Calculated properties

compound & symmetry & system & theory & remark & result & observed \\
\hline
triclinic Bi2FeGaO6 & P1 & - & r2SCAN+U & without LO-TO splitting & highest Γ-point phonon frequency 675 cm⁻¹ & - \\
rhombohedral Hf4N3 & R-3m & - & DFT (r2SCAN) & - & D_calc 13.55 g/cm3; energy relative to competing phases 7 meV atom⁻¹; E_coh 7.38 eV/atom; density of states at the Fermi level 0.29 per eV per atom & - \\
monoclinic Sr2PrSbO6(010) surface & P2_1/c & - & DFT (r2SCAN) & - & surface energy 1.17 J/m² & - \\
Mg2RuH6 & Fm-3m & - & an independent-particle absorption spectrum (r2SCAN, shifted to HSE06's gap) & - & calculated optical absorption edge minus bandgap 0.88 eV; birefringence at a wavelength of 589 nm 0.000; refractive index at a wavelength of 589 nm 2.23 & - \\
Sc3PbS & Cmcm & - & Ziman's formula (on r2SCAN's electron-phonon coupling, with PBEsol's spin-orbit correction) & - & relative increase in electron-phonon resistivity with temperature at 300 K in r²SCAN (spin-orbit correction included, if any) 0.355 % per K & - \\
tetragonal Ta5Ge3 & I4/mcm & - & DFT (r2SCAN) & - & ratio of the two largest principal plasma energies (smaller/larger) 0.78; solar absorption efficiency of a flat surface 45 %; light transmittance τ_v of a layer of thickness 10 nm under daylight illumination 20 %; LSPR quality factor −ε′/ε″ (λ = 250 nm) 0.00; reflectance R at λ = 250 nm 43 %; reflectivity difference ΔR between polarisations at λ = 250 nm 0 points & - \\
β1-NdMg3 & - & - & DFT (r2SCAN) & - & r2SCAN electron-phonon resistivity at 300 K in the lowest-resistivity direction 19.30 micro-ohm cm & - \\
chalcopyrite MgSnAs2 & - & - & Boltzmann equation in r2SCAN+rVV10 & - & ratio of coherence conductivity κ_c to total lattice thermal conductivity κ_L at 300 K (BTE with the r2SCAN functional) 1.00 %; κ_L anisotropy (max/min) at 300 K from the r²SCAN phonon BTE 1.04; worst-direction phonon thermal conductivity k_ph at 300 K (Boltzmann transport, r2SCAN) 12.90 W/mK; average frequency-normalised phonon linewidth at 300 K (Boltzmann transport, r2SCAN) 0.80 %; direction-averaged lattice thermal conductivity κ_L at 300 K from dispersion-corrected r2SCAN 13.1 W/mK & - \\
wurtzite CdTe & P6_3mc & temperature: 300 & hybrid DFT (HSE06) & - & largest principal value of the lattice thermal conductivity tensor at 300 K (HSE06, phonon BTE) 6.20 W/mK; directionally averaged lattice thermal conductivity κ_L of the isotopically pure crystal at 300 K from the HSE06 phonon BTE 5.74 W/mK; fractional four-phonon scattering rate Γ_4/Γ_tot of heat-carrying phonons at 300 K from the HSE06 Boltzmann transport equation (BTE) 26.1 %; κ-weighted median phonon MFP (HSE06, BTE, 300 K) 141.4 nm; phonon thermal conductivity along a at 300 K from the BTE with HSE06 force constants 5.40 W/mK; lattice contribution to the thermal conductivity along b at 300 K (Boltzmann transport, HSE06 hybrid functional) 5.40 W/mK & CdTe (zincblende, F-43m): thermal conductivity = 0.06 W/(cm K) \\
Zn2Cr5(PO4)6 & P-1 & - & r2SCAN+DMFT at 600 K with no U on the anions & - & photon energy at α = 5 × 10⁴ cm⁻¹ for an insulator in DMFT 4.9 eV; DMFT-calculated solar absorptivity of the insulator at a film thickness of 200 nm 5 %; DMFT absorption coefficient at 633 nm 0.0 per μm; reflectance at a wavelength of 633 nm from dynamical mean-field theory 9 %; paramagnetic-phase gap from DMFT optics 2.1 eV & - \\
orthorhombic Ca3PbSe4(102) surface & Pmmm & - & r2SCAN+rVV10 & - & surface energy 0.50 J/m² & - \\
hexagonal Sm2NiP2 & P6_3/mmc & - & DFT (r2SCAN) & 4f levels left out & calculated band-gap energy 0.00 eV & - \\
rhombohedral YZr3N4 & R-3m & spin-orbit: if heavy & isotropic Eliashberg theory in r2SCAN & - & r2SCAN-based isotropic Migdal–Eliashberg critical temperature corrected for spin-orbit interaction where applicable 8.4 K & - \\
NaZr3N4 & R-3m & - & DFT (r2SCAN) & - & shear modulus G 102 GPa; Young's modulus 253 GPa & - \\
Ag6BiF12 & R-3 & (11-20) surface & DFT (r2SCAN) & - & surface energy 0.28 J/m² & - \\
monoclinic CaV5O7 & P2_1 & - & r2SCAN+U & - & shear modulus G 88 GPa; Young's modulus 227 GPa & - \\